{"compound": "tetragonal zirconium(IV) oxide", "system": "(100) slab, 5.4 Å film", "method": "DFT (PBE)", "theoretical band gap [eV]": 2.6, "lab value": "bulk ZrO2 (tetragonal, P42/nmc): band gap = 5.8 eV"}
{"compound": "rhombohedral Ni₂HfTiO₆", "space_group": "No. 146", "method": "r²SCAN0", "theoretical band gap [eV]": 5.6}
{"compound": "orthorhombic GaAl₄Sb₅", "space_group": "No. 44", "method": "DFT (PBE)", "theoretical band gap [eV]": 1.0, "lab value": "Al0.8Ga0.2Sb (alloy, F-43m): band gap = 1.49 eV (300 K, cast ingot, p-type 8.6e17 to 2.8e18 cm-3, optical)"}
{"compound": "cubic SnSi", "space_group": "No. 216", "method": "r2SCAN meta-GGA", "theoretical band gap [eV]": 0.8}